First-principles data

WMo3Te4SSe3 [Pm] by LAK (remark: doubtful: it includes the strain energy of another functional's geometry) → formation energy per atom -0.41 eV per atom
In4Al3GaP8 [P3m1] by MACE-MPA-0 (machine-learned potential) → volume 23.6 Å³ per atom
calcium fluoride [Fm-3m], neutral Ca self-interstitial, 24-atom supercell, F-rich conditions by LDA → defect formation enthalpy ΔH_f 16.81 eV
Ni2Cu3, (001)-cut slab, around 13 Å thick, {110} surface in the parent cubic setting, substitutional Ir on the outermost Ni sites by PBEsol → DOS near E_F (about ±0.2 eV) 1.007 states/eV per atom